First-principles data

Formula & Space group & Case & Functional & Remark & ΔE_sub [eV] \\
\hline
SrLa2AlO & P2/m, No. 10 & B(O), 1/6 substitution & DFT (PBEsol) & - & 7.43 \\
In5AlAs2Sb4 & P1 & P substituting for Sb (site 2 of 4), 1 in 12 & DFT (LDA) & doubtful: it includes the strain energy of another functional's geometry & -0.21 \\
CdZn7Te8 & P3m1 & Al substituting for Zn (site 5 of 7), 1 in 21 & SG4 & doubtful: it includes the strain energy of another functional's geometry & 1.24 \\
TaS2 (tantalum(IV) sulfide) & R-3m, No. 166 & Ag(Ta), 1/8 substitution & rVV10 & - & 3.72 \\
Ca2N (calcium subnitride) & R-3m, No. 166 & C(N), 1/16 substitution & DFT (r2SCAN) & - & 3.48 \\
Ca6Si2O & P21/c & Ti substituting for Ca (site 1 of 3), 1 in 24 & DFT (PBEsol) & - & 1.66 \\
antifluorite dimagnesium germanide & Fm-3m, No. 225 & Li(Mg), 1/32 substitution & optB88-vdW & doubtful: it includes the strain energy of another functional's geometry & -0.26 \\
chalcopyrite CdGeP2 & I-42d & Si substituting for Cd, 1 in 10 & DFT (LDA) & doubtful: it includes the strain energy of another functional's geometry & 1.55 \\
SrGa4O7 & C2/c & Ca substituting for Ga (site 2 of 2), 1 in 8 & DFT (LDA) & doubtful: it includes the strain energy of another functional's geometry & 1.25 \\
ordered Ge1.5Si3.5C & Cm, No. 8 & S(C) (next to 2 Ge and 2 Si), 1/6 substitution & PET-OMat-S (machine-learned potential) & - & -0.27 \\
Cu9GaAl2 & P4/mmm, No. 123 & Si(Al), 1/8 substitution & optPBE-vdW & doubtful: it includes the strain energy of another functional's geometry & 0.82 \\
ordered ZnSiP1.5As0.5 & C2, No. 5 & Te(As), 1/4 substitution & DFT (PBEsol) & - & 1.18 \\
Y6As2PTe3 & P-1 & Se substituting for Te (site 2 of 2), 1 in 9 & PET-OMAD-S (machine-learned potential) & - & -0.73 \\
TiHf2NbTe8 & P1, No. 1 & Br(Te) (site 8 of 8), 1/16 substitution & rev-vdW-DF2 & - & -0.71 \\
InGaSe3 & P2_1/m, No. 11 & Mg(In), 1/8 substitution & SevenNet-0 (machine-learned potential) & doubtful: it includes the strain energy of another functional's geometry & -0.92 \\
ordered ZnSnP0.5Sb1.5 & C2, No. 5 & Cu(Zn), 1/8 substitution & MACE-MPA-0 (machine-learned potential) & - & 0.41 \\